Simulation summary

H2O adsorbed on the (0001) surface of Ru precovered with 3.1 Me-amd per nm² (1.59 nm² cell, Me-amd: N,N'-dimethylacetamidinate) was studied in rev-vdW-DF2, where its minimum bond length from adsorbed-species oxygen to surface ruthenium equals 2.38 Å and its longest O-H bond length in the adsorbate equals 1.00 Å.